SrCaIr2Fe2Ge4 [#21] was studied in LDA (remark: doubtful: it includes the strain energy of another functional's geometry), where its energy of mixing ΔE_mix (reference states: CaIrFeGe2 and SrIrFeGe2, both in space group I-4m2) equals 4.433 meV/atom.